compound; symmetry; case; theory; remark; substitution energy E_sub [eV]
rhombohedral KNa2Cu3P2; R-3m, no. 166; Pd substituting for Cu, site fraction 1/12; vdW-DF-cx; doubtful: it includes the strain energy of another functional's geometry; -0.1
thortveitite-type Sc2Ge2O7; C2/m; Be substituting for Ge, 1 in 6; DFT-r2SCAN; -; 2.7